DFT results

Within r2SCAN, an O atom (neighbours Ga at 1.86 Å (which has 4 O), Ga at 1.91 Å (4 O), Zn at 2.06 Å (4 O)) in amorphous In-Ga-Zn oxide (In:Ga:Zn = 1:1:4) (defect-free, quenched sample 3) (remark: not checked against measurements; a learned potential made the glass) is found to have an O 1s binding energy shift in the initial-state approximation, relative to the O mean in the pristine film of 0.19 eV.